YRhAu$_{2}$ [I4/mmm, no. 139] / BEEF-vdW / energy of formation: -0.7 eV/atom